Calculated properties

A film with its surfaces parallel to the (100) planes of BaPt2Zn4 (thickness: approx. 8 Å, indexing: ordered cell, substitution: Cd for outermost Zn) was studied in DFT-r2SCAN, where its workfunction equals 3.76 eV.
A 2D slab of NbCr2Se6 (C2/m) (1 layer thick) was studied in DFT-r2SCAN, where its workfunction equals 5.84 eV.
The (110) surface of BaAs3 (P21/c) (9.9 Å film) was studied in DFT-r2SCAN, where its workfunction equals 3.45 eV.
Within DFT-HSE06, the (11-20) surface of La2PdAgGe2 (P-6m2) (4.4 Å film) is found to have a workfunction of 3.88 eV.
The (100) surface plane of IrB (iridium monoboride) (P4/nmm) (d_slab = 4.3 Å) was studied in DFT-PBEsol, where its workfunction equals 5.20 eV.
Within DFT-HSE06, the (010) surface of URuB4 (Cmmm) (9.3 Å film) is found to have a workfunction of 3.30 eV.
The (100) surface of Co4Ni5 (I4/mmm) (11.0 Å film) was studied in DFT-r2SCAN, where its workfunction equals 4.58 eV.
The (010) surface plane of WTi2VC4 (C2/m) (d_slab = 7.5 Å) was studied in DFT-r2SCAN, where its workfunction equals 4.02 eV.
The (100) surface plane of Rh3NiB2 (C2/m) (d_slab = 10.9 Å) was studied in r2SCAN+rVV10, where its workfunction equals 4.88 eV.
A film with its surfaces parallel to the (010) planes of MgPdF4 (t_film ≈ 13 Å, surface ∥ parent {110}_tet, Br replacing the outermost F) was studied in DFT-PBEsol, where its workfunction equals 6.68 eV.
Within DFT-PBEsol, the (010) surface plane of CoCu4Al5 (C2/m) (d_slab = 8.0 Å) is found to have a workfunction of 4.74 eV.
Within DFT-PBEsol, the (100) surface plane of Zr2Sn (P4/nmm) (d_slab = 10.2 Å) is found to have a workfunction of 3.82 eV.